Compound & Symmetry & Functional & Remark & Energy of formation [eV per atom] \\
\hline
GaAuNCl & R3m, rhombohedral & rSCAN & doubtful: it includes the strain energy of another functional's geometry & 0.0 \\
Ge2HfN4 & R3m & revPBE & doubtful: it includes the strain energy of another functional's geometry & -0.3 \\
WMoS2Se2 & P3m1 & PET-OMat-S (machine-learned potential) & doubtful: it includes the strain energy of another functional's geometry & -0.7 \\
Li$_{2}$H$_{2}$OSe & Pm, monoclinic & DFT (PBEsol) & doubtful: it includes the strain energy of another functional's geometry & -1.0 \\
ZnSnO$_{2}$ & Pmma, orthorhombic & DFT (LDA) & - & -1.2 \\
SnAgY & P-62m, hexagonal & PET-OMAD-S (machine-learned potential) & - & -0.7 \\
Ge$_{2}$ZnO$_{3}$ & P4mm, tetragonal & rev-vdW-DF2 & - & -1.2 \\
PbO-type iron telluride & - & MACE-MPA-0 (machine-learned potential) & doubtful: it includes the strain energy of another functional's geometry & -0.1 \\
Sb$_{3}$Te$_{4}$ & P6$_{3}$/m, hexagonal & DFT (PBE) & - & 0.0 \\
Mo$_{6}$C$_{5}$ & C2/m, monoclinic & SCAN & doubtful: it includes the strain energy of another functional's geometry & 0.1 \\
GaIn$_{3}$As$_{4}$ & Cm, monoclinic & MACE-MPA-0 (machine-learned potential) & - & -0.3 \\
BaLa2HfO6 & P21/c & DFT (LDA) & - & -3.7 \\
CdMg$_{14}$Sb & P-6m2, hexagonal & DFT (PBEsol) & - & -0.1 \\
SnInAg & Cm, monoclinic & DFT (LDA) & - & 0.0 \\
TiAu$_{4}$S$_{4}$ & I-42m, tetragonal & optB88-vdW & doubtful: it includes the strain energy of another functional's geometry & -0.3 \\
Li$_{2}$IrO$_{3}$ (lithium iridate) & C2/m, monoclinic & DFT (LDA) & doubtful: it includes the strain energy of another functional's geometry & -1.3 \\